Computed values

We ran PBEsol on HSE06 geometries on a chlorine atom occupying a carbon lattice site adjacent to a titanium atom occupying a silicon lattice site (Cl_C–Ti_Si) in 4H-silicon carbide (4H polytype, charge +1, spin 1, on the quasi-cubic site of C and the quasi-cubic site of Si, about Cs symmetry, nucleus: Si with 4 C at 1.88 to 1.90 Å, 5.68 Å from the atom with the most spin) (remark: the ground state is unsure; the isotropic part lacks core polarization) and found that its isotropic ²⁹Si hyperfine coupling a is -46.2 MHz and its axial ²⁹Si hyperfine coupling b (A∥ = a + 2b) is -0.76 MHz.